DFT results

Task: estimate the r2SCAN result for orthorhombic LiInS2.
Answer: lattice thermal conductivity along the most conductive direction at 300 K (BTE, r2SCAN) 7.25 W m-1 K-1

Task: estimate the HSEsol result for Ge4Te3Se in #160.
Answer: formation energy per atom -0.1 eV per atom

Task: estimate the r2SCAN result for Mg2C3 in #12.
Answer: crystal density 2.59 g/cm³, energy relative to competing phases 112 meV atom⁻¹ and cohesive energy E_c 5.14 eV per atom
Experiment gives Mg2C3 (C2/m) a density of 2.58 g/cm³ (β, monoclinic).

Task: estimate the r2SCAN result for La3Mo2N6 in #139.
Answer: V/N 15 Å3/atom

Task: estimate the r2SCAN result for the (10-1) surface of Y6IrS5 in C2/m.
Answer: surface energy per unit area 0.8 J/m²

Q: What does r²SCAN, from the optical spectrum give for Co3Ni5 in #10?
A: The Drude plasma energy ħω_p is 6.75 eV.

Q: What does Boltzmann equation in the hybrid HSE06 give for NiSeO4 in #63 (remark: without scattering by spins)?
A: The ratio of maximum to minimum directional lattice thermal conductivity at 300 K from the Boltzmann transport equation with HSE06 is 1.45, the κ_L along the lowest-κ direction at 300 K (HSE06, BTE) is 6.55 W m-1 K-1 and the orientationally averaged κ_ph at T = 300 K from the BTE with HSE06 force constants is 8.02 W m-1 K-1.

Task: estimate the r2SCAN result for ScMg2Rh3 in P-3m1.
Answer: formation energy per atom -0.7 eV per atom